HSE06+D3(BJ) predicts that an isolated sheet of PdSnSe3 (P21/m) (layer count 2) has a calculated band gap of 0.00 eV.
PBEsol predicts that a scandium sesquitelluride(0 1 0) slab (C2/c) (film thickness 12.2 Å) has a calculated band gap of 0.57 eV.
HSE06 gives a SrAuP(0 0 1) slab (P213) (film thickness 6.5 Å) a calculated band gap of 0.44 eV.
HISS gives a Pb4SnSe2Te3(0 1 0) slab (Imm2) (film thickness 6.3 Å) a calculated band gap of 1.56 eV.